Compound, Space group, Case, Functional, Remark, Result
Al4As3Sb, "Pmm2, orthorhombic", P = 3 GPa, HSE06, -, calculated bandgap energy 1.39 eV
TiTaWAl, F-43m, -, SOGGA, -, ΔE_f -0.16 eV per atom
AgPbBr3, "Pm, monoclinic", +2.4% (001) biaxial strain, PBEsol, -, E_strained − E_unstrained 3.250 meV per atom; mean in-plane stress (negative in compression) 0.556 GPa
PdNiGa2, "P4/mmm, tetragonal", -, PBEsol, without LO-TO splitting, highest optical phonon frequency at Γ 214 1/cm
Sn3Si7, I-4m2, -, r2SCAN, -, lowest optical phonon frequency at Γ (imaginary shown as negative) 38.29 1/cm
Al4Si4AsP3, "Cm, monoclinic", -, evGW0@r2SCAN, -, calculated bandgap energy 1.68 eV
NaCd2GaO4, "I-42m, tetragonal", same cell size and shape as AgCd2GaO4, r2SCAN, without LO-TO splitting, highest optical phonon frequency at Γ 631 1/cm
InGa5P3Sb3, P3m1, -, PET-OMat-S (machine-learned potential), -, Voigt–Reuss–Hill shear modulus 24.92 GPa; Young's modulus (Voigt–Reuss–Hill average) 64.26 GPa; C11 82.97 GPa; C12 33.85 GPa; C13 29.07 GPa; C33 110.2 GPa